DFT results

At the rev-vdW-DF2 level, the cleavage of one Al–F bond in adsorbed Al(CH3CH(CH2)CH3)F2 to give adsorbed Al(CH3CH(CH2)CH3)F and F on Al-terminated NiAl(100) (remark: this method missed its lab check) shows a forward activation barrier from the adsorbed reactant of 0.41 eV and an apparent activation barrier, referenced to the gas-phase reactant of -2.23 eV. According to r2SCAN+rVV10//rev-vdW-DF2, the reaction Si2Cl6* → 2 SiCl3* on Co/Si-terminated CoSi(100) precovered with 2.6 Me-amd per nm² (1.56 nm² cell, Me-amd: N,N'-dimethylacetamidinate) (remark: the same calculation in rev-vdW-DF2 missed its lab check on clean surfaces' barriers; the barrier may be too high, as the path starts above the reactants' lowest state; the barrier may be too low, as DFT didn't follow the whole path; the slab's lower magnetic state isn't used) has a forward activation barrier from the adsorbed reactant of 1.64 eV and an apparent activation barrier, referenced to the gas-phase reactant of 0.16 eV. According to RPBE//rev-vdW-DF2, the reaction Ir(acac)(CO)2* → Ir(CO)2* + acac* on Ir(111) precovered with 3.7 NH per nm² (1.61 nm² cell, acac: acetylacetonate) (remark: the layer has a lower arrangement that the search missed; the barrier may be far too high, as the path may not begin at the reactant's lowest pose; the layer rearranges into a higher form than its reference, and a lower one may exist; the search may have missed a lower arrangement of the layer; DFT didn't follow the whole path) has a forward activation barrier from the adsorbed reactant of 1.73 eV, an apparent activation barrier, referenced to the gas-phase reactant of 1.31 eV and a TS energy shift, covered minus clean surface, gas-referenced of 0.81 eV. According to r2SCAN+rVV10//rev-vdW-DF2, the splitting of surface-bound AlI3 into adsorbed AlI2 and one iodine adatom on the aluminum-terminated (110) face of Al3Ti precovered with 10.0 chlorine atoms per square nanometer (supercell area of 1.4 nm²) (remark: the same calculation in rev-vdW-DF2 missed its lab check on clean surfaces' barriers; the surface itself rearranges; the layer has a lower arrangement that the search missed; may include the slab's own magnetism; may include a further rebuilding of the surface) has a forward activation barrier from the adsorbed reactant of 1.42 eV. At the optB88-vdW//rev-vdW-DF2 level, the reaction Rh(C2H4)2(acac)* → Rh(C2H4)(acac)* + C2H4* on Rh(211) precovered with 7.9 NH per nm² (1.78 nm² cell, acac: acetylacetonate) (remark: the same calculation in rev-vdW-DF2 missed its lab check on clean surfaces' barriers; a lower path, on which other bonds change too, may exist) shows a forward activation barrier from the adsorbed reactant of 1.69 eV and an apparent activation barrier, referenced to the gas-phase reactant of 0.23 eV. According to optB88-vdW//rev-vdW-DF2, the reaction CH3OH* → CH3O* + H* on Ru(0001) precovered with 1.9 (MeCp) per nm² (1.59 nm² cell) (remark: the same calculation in rev-vdW-DF2 missed its lab check on clean surfaces' barriers) has a forward activation barrier from the adsorbed reactant of 0.62 eV and a reverse barrier referenced to the products adsorbed separately of 1.40 eV. At the rev-vdW-DF2 level, the reaction Rh(CH2CHCH2)* → Rh* + CH2CHCH2* on Si-terminated MnP-type RhSi(011) (axes b < a < c) precovered with 15.2 Si per nm² (supercell area of 1.58 nm²) (remark: this method missed its lab check on clean surfaces' barriers; the saddle has no imaginary mode on a rigid slab; the surface itself rearranges) shows a forward activation barrier from the adsorbed reactant of 0.49 eV and a reverse barrier referenced to the products adsorbed separately of 0.60 eV. According to RPBE//rev-vdW-DF2, the reaction MoH2Cp2* → MoH2(cyclo[CCHCHCHCH])(Cp)* + H* on Mo(321) precovered with 10.8 O per nm² (supercell area of 1.67 nm²) (remark: an adsorbate's ring lies on the surface, and has nearly left its metal; an adsorbed state may be short-lived; it may split as it lands; the barrier may be too low, as DFT didn't follow the whole path; the path may rise further; only an estimate, as no saddle converged; the reactant is unbound in this method, so this means little) has a forward activation barrier from the adsorbed reactant of 0.29 eV. At the optB88-vdW//rev-vdW-DF2 level, the reaction MoH2Cp2* → MoHCp2* + H* on Si-terminated tetragonal MoSi2(112) precovered with 6.1 Cl per nm² (supercell area of 1.65 nm²) (remark: the same calculation in rev-vdW-DF2 missed its lab check on clean surfaces' barriers; the surface itself rearranges; includes a transfer of charge that depends on the cell, and is probably overstated; the layer rearranges into a higher form than its reference, and a lower one may exist; the search may have missed a lower arrangement of the layer; may include a further rebuilding of the surface; getting through the layer probably has a higher barrier) shows a forward activation barrier from the adsorbed reactant of 0.54 eV. According to rev-vdW-DF2, the reaction Al(EtCp)Cl2* → Al(EtCp)Cl* + Cl* on Al/Co-terminated CoAl(110) (remark: this method missed its lab check; an adsorbate's ring lies on the surface, and has nearly left its metal) has a forward activation barrier from the adsorbed reactant of 0.08 eV. According to rev-vdW-DF2, AlHCl* → AlH* + Cl* on Al/Cu-terminated η2-CuAl(001) (axes b < c < a) (remark: this method missed its lab check; the saddle has no imaginary mode on a rigid slab) has a forward activation barrier from the adsorbed reactant of 0.29 eV. At the r2SCAN+rVV10//rev-vdW-DF2 level, the dissociation of adsorbed Al(C2H5)2Cl into adsorbed Al(C2H5)2 and Cl on the Al/Ru-terminated RuAl(110) surface (remark: the same calculation in rev-vdW-DF2 missed its lab check; the slab's lower magnetic state isn't used) shows a forward activation barrier from the adsorbed reactant of 0.34 eV and an apparent activation barrier, referenced to the gas-phase reactant of -2.38 eV.